rVV10 predicts that 3C-silicon carbide has an enthalpy of formation of -0.17 eV/atom. Measurements on SiC (F-43m) find a formation enthalpy of -65.3 kJ/mol, or -0.338 eV/atom (β, cubic, 298 K).
PBEsol gives monoclinic Ag7PbP3S12 [P21/c] an enthalpy of formation of -0.23 eV/atom.